According to rVV10, Pt4 S1 Se4 Te3 (space group No. 1) has an average DOS within approximately ±0.4 eV of the Fermi level of 0.345 states/eV per atom.